{"formula": "BF₃ on a clean silicon (100) surface, p(2×2) reconstruction with asymmetric (buckled) dimers", "case": "coverage 0.85 per nm², reacted: split into BF2 (on Si) and F (on Si), 1 B-F bond opened", "xc": "ωB97M-V//r2SCAN+rVV10", "remark": "the same calculation in r2SCAN+rVV10 missed its lab check; other products may be lower", "adsorption energy with surface reaction, referenced to the gas-phase molecule (exothermic negative) [eV]": -1.73}
{"formula": "trisilylamine adsorbed on Ru(0001), with a quarter layer of O in hcp hollows (2×2)", "case": "coverage 0.99 per nm², reacted: split into Si3NH4 (on O and Ru) and 5 × H (on Ru), 5 Si-H bonds opened", "xc": "rev-vdW-DF2", "remark": "not checked against measurements; other products may be lower", "adsorption energy with surface reaction, referenced to the gas-phase molecule (exothermic negative) [eV]": -4.99}